First-principles data

tetragonal Pt1 Rh9 V2 [P4/mmm, #123] was studied in r²SCAN, where its mean Bader basin volume (V) equals 9.0 Å³, its mean Bader basin volume (Rh) equals 14.4 Å³ and its mean Bader basin volume (Pt) equals 16.0 Å³.
Within r²SCAN, tetragonal Cu1 O6 Sc1 Te1 [P4_2nm, #102] is found to have a mean Bader basin volume (Cu) of 7.9 Å³, a mean Bader basin volume (Sc) of 8.2 Å³, a mean Bader basin volume (Te) of 8.5 Å³ and a mean Bader basin volume (O) of 12.5 Å³.
La7ReBr12 [R-3] was studied in r2SCAN+rVV10, where its mean Bader basin volume (La) equals 24.0 Å³, its mean Bader basin volume (Re) equals 36.6 Å³ and its mean Bader basin volume (Br) equals 41.5 Å³.
Within r2SCAN+rVV10, Er6NiI10 [P-1] is found to have a mean Bader basin volume (Er) of 17.5 Å³, a mean Bader basin volume (Ni) of 30.5 Å³ and a mean Bader basin volume (I) of 46.0 Å³.
tetragonal In2 Pt9 Ta1 [P4/mmm, #123] was studied in r²SCAN, where its mean Bader basin volume (Ta) equals 11.5 Å³, its mean Bader basin volume (Pt) equals 17.2 Å³ and its mean Bader basin volume (In) equals 13.0 Å³.
Within r²SCAN, monoclinic Pd5 Si1 [C2/m, #12] is found to have a mean Bader basin volume (Pd) of 15.5 Å³ and a mean Bader basin volume (Si) of 10.0 Å³.
tetragonal Ba7 Bi1 O2 Sb2 [I4/mmm, #139] was studied in r2SCAN+rVV10, where its mean Bader basin volume (Ba) equals 29.2 Å³, its mean Bader basin volume (Bi) equals 55.3 Å³, its mean Bader basin volume (Sb) equals 58.9 Å³ and its mean Bader basin volume (O) equals 16.4 Å³.
Within r²SCAN, tetragonal Ag1 Pt4 Sr2 Zn3 [P-4m2, #115] is found to have a mean Bader basin volume (Sr) of 17.8 Å³, a mean Bader basin volume (Pt) of 25.1 Å³, a mean Bader basin volume (Ag) of 19.4 Å³ and a mean Bader basin volume (Zn) of 14.1 Å³.
Within r2SCAN+rVV10, monoclinic Cs2 S1 Si1 Te2 [C2/m, #12] is found to have a mean Bader basin volume (Cs) of 41.2 Å³, a mean Bader basin volume (Si) of 11.8 Å³, a mean Bader basin volume (Te) of 56.2 Å³ and a mean Bader basin volume (S) of 36.3 Å³.
tetragonal Ir1 Ni3 Sc2 Si4 [P-4m2, #115] was studied in r²SCAN, where its mean Bader basin volume (Sc) equals 10.8 Å³, its mean Bader basin volume (Ni) equals 14.6 Å³, its mean Bader basin volume (Ir) equals 22.8 Å³ and its mean Bader basin volume (Si) equals 13.0 Å³.
orthorhombic Al1 B3 Sc1 [Cmcm, #63] was studied in r²SCAN, where its mean Bader basin volume (Sc) equals 9.1 Å³, its mean Bader basin volume (Al) equals 4.9 Å³ and its mean Bader basin volume (B) equals 11.8 Å³.
LaPdSb2 [P4/nmm] was studied in r2SCAN+rVV10, where its mean Bader basin volume (La) equals 22.5 Å³, its mean Bader basin volume (Pd) equals 19.5 Å³ and its mean Bader basin volume (Sb) equals 30.2 Å³.